Calculated properties

According to RPBE, Ir (fcc) sigma-3 (111)[1-10] symmetric tilt grain boundary containing Mn (one solute atom per 0.77 nm²) (remark: the same calculation in r2SCAN missed its lab check) has a solute segregation energy to the lowest-energy site from a substitutional site in bulk Ir (negative if bound) of -0.10 eV.
According to r²SCAN, Ag at the coincidence interface of Ir(111) with β-Si3N4(0001) (most stable interstitial site, one solute atom per 1.60 nm², matched at 25:3 surface cells, rotated by 30°, Si3N4 strained by 3.2% and 3.2%) (remark: not checked against measurements; an idealized interface, with no sites tried inside the Si3N4) has an E_seg relative to a substitutional site in bulk Ir (negative if bound) of -1.05 eV.
According to r²SCAN, Al at the coincidence interface of Ir(111) with Al-terminated α-Al2O3(0001) (substituting on the most compressed Ir site, one solute atom per 0.77 nm², matched at 3:1 surface cells, rotated by 30°, Al2O3 strained by -1.1% and -1.1%) (remark: not checked against measurements; an idealized interface, with no sites tried inside the Al2O3; the cell's two interfaces act on each other across the thin layer) has an E_seg relative to a substitutional site in bulk Ir (negative if bound) of -0.56 eV.
At the r²SCAN level, Ge at the Ir/TiN coincidence phase boundary with (111) planes facing each other and Ti-terminated TiN (substituting on the most open Ir site, one solute atom per 1.02 nm², matched at 16:13 surface cells, rotated by 13.9°, TiN strained by 0.8% and 0.8%) (remark: not checked against measurements; an idealized interface, with no sites tried inside the TiN) shows an E_seg relative to a substitutional site in bulk Ir (negative if bound) of 0.06 eV.
At the GGA-PBEsol level, Ru at the coherent interface of Ir(111) with Ru(0001) (one solute atom per 0.77 nm², matched at 1:1 surface cells, rotated by 0°, Ru strained by 0.5% and 0.5%) (remark: not checked against measurements; an idealized interface, with no sites tried inside the Ru) shows a solute segregation energy to the lowest-energy site from a substitutional site in bulk Ir (negative if bound) of 0.05 eV.